Computed values

When an oxidative-addition intermediate in the homogeneous gas reaction between NiCl₂ and N₂H₄ that produces Ni(NH₂)₂Cl₂ (S = 1, with both the original and the newly formed bonds) is calculated with PW6B95-D3(BJ)//ωB97X-D3(BJ) (remark: not checked against measurements), the H − H(separated reactants) at 298 K is -111.8 kJ mol⁻¹. When the reactant complex of the gas-phase protolysis Co(tmeda)Cl2 + HN(CH3)2 → Co(N(CH3)2)(tmeda)Cl + HCl (quartet; tmeda: tetramethylethylenediamine) is calculated with PBE0-D3(BJ)//ωB97X-D3(BJ) (remark: not checked against measurements), the H − H(separated reactants) at 298 K is -58.5 kJ mol⁻¹. We ran ωB97M-V//ωB97X-D3(BJ) on the prereaction complex for gas-phase formation of Ir(CH₃O)₂F₄ and HF from Ir(CH₃O)F₅ and CH₃OH by protonolysis (spin quartet) (remark: not checked against measurements; strong spin-orbit coupling is left out) and found that its H − H(separated reactants) at 298 K is -36.5 kJ mol⁻¹. When the prereaction complex for gas-phase formation of SiBr₂(OH)₂ and HBr from SiBr₃OH and H₂O by protonolysis (spin multiplicity 1) is calculated with r2SCAN-D4//ωB97X-D3(BJ) (remark: not checked against measurements), the H − H(separated reactants) at 298 K is -33.5 kJ mol⁻¹. When the prereaction complex for gas-phase formation of Ta(CH₃)₃(OH)₂ and HCl from Ta(CH₃)₃(OH)Cl and H₂O by protonolysis (spin multiplicity 1) is calculated with r2SCAN-D4//ωB97X-D3(BJ) (remark: not checked against measurements), the H − H(separated reactants) at 298 K is -22.8 kJ mol⁻¹. We ran PBE0-D3(BJ)//ωB97X-D3(BJ) on the gas-phase pre-insertion complex of TaF₅ and SiHCl leading to Ta(SiHClF)F₄ (spin multiplicity 1) (remark: not checked against measurements) and found that its H − H(separated reactants) at 298 K is -79.3 kJ mol⁻¹. We ran ωB97M-V//ωB97X-D3(BJ) on the product complex of the gas-phase ligand exchange Ti(CH3)Cl3 + Al(N(CH3)2)3 → Ti(N(CH3)2)Cl3 + Al(N(CH3)2)2(CH3) (spin multiplicity 1) (remark: not checked against measurements) and found that its H − H(separated reactants) at 298 K is -181.6 kJ mol⁻¹. We ran PBE0-D3(BJ)//ωB97X-D3(BJ) on the prereaction complex for gas-phase formation of Ru(HCOO)Cl₃ and HCl from RuCl₄ and HCOOH by protonolysis (spin multiplicity 1) (remark: not checked against measurements; a ground state's spin is unsure) and found that its H − H(separated reactants) at 298 K is -50.6 kJ mol⁻¹. We ran r2SCAN-D4//ωB97X-D3(BJ) on an intermediate of the gas-phase ligand exchange Nb(CH3O)5 + SiH3N(CH3)2 → Nb(N(CH3)2)(CH3O)4 + SiH3OCH3 (2S+1 = 1, both reactant-side and product-side bonds present) (remark: not checked against measurements) and found that its H − H(separated reactants) at 298 K is -56.4 kJ mol⁻¹. When the gas-phase pre-insertion complex of MoBr₄ and SiCl₂ leading to Mo(SiBrCl₂)Br₃ (triplet state) is calculated with r2SCAN-D4//ωB97X-D3(BJ) (remark: not checked against measurements), the H − H(separated reactants) at 298 K is -29.6 kJ mol⁻¹. We ran ωB97M-V//ωB97X-D3(BJ) on the reactant complex of the gas-phase abstraction Pt(CH3)2(cod) + Br → Pt(CH2)(CH3)(cod) + HBr (doublet; cod: 1,5-cyclooctadiene) (remark: not checked against measurements) and found that its H − H(separated reactants) at 298 K is -97.6 kJ mol⁻¹. We ran r2SCAN-D4//ωB97X-D3(BJ) on the post-reaction complex for the gas-phase ligand metathesis Ti(CH₃)₂I₂ + Al(CH₃)₃ → Ti(CH₃)₃I + Al(CH₃)₂I (spin multiplicity 1) (remark: not checked against measurements) and found that its H − H(separated reactants) at 298 K is -26.4 kJ mol⁻¹. When the product complex of the gas-phase ligand exchange TaBr5 + GeH4 → TaHBr4 + GeH3Br (singlet) is calculated with r2SCAN-D4//ωB97X-D3(BJ) (remark: not checked against measurements), the H − H(separated reactants) at 298 K is 31.1 kJ mol⁻¹. We ran ωB97M-V//ωB97X-D3(BJ) on the prereaction complex for gas-phase formation of Sc(OH)₂Cl and HCl from Sc(OH)Cl₂ and H₂O by protonolysis (spin multiplicity 1) (remark: not checked against measurements) and found that its H − H(separated reactants) at 298 K is -111.3 kJ mol⁻¹. When the reactant complex of the gas-phase oxidative addition Pt(CH3)2(cod) + HBr → PtH(CH3)2(cod)Br (singlet; cod: 1,5-cyclooctadiene) is calculated with ωB97M-V//ωB97X-D3(BJ) (remark: not checked against measurements), the H − H(separated reactants) at 298 K is -28.6 kJ mol⁻¹. We ran r2SCAN-D4//ωB97X-D3(BJ) on the product complex of the gas-phase protolysis Mo(CH2CHCH2)Cp(CO)2 + HBr → MoCpBr(CO)2 + CH3CHCH2 (spin multiplicity 1) (remark: not checked against measurements) and found that its H − H(separated reactants) at 298 K is -81.4 kJ mol⁻¹.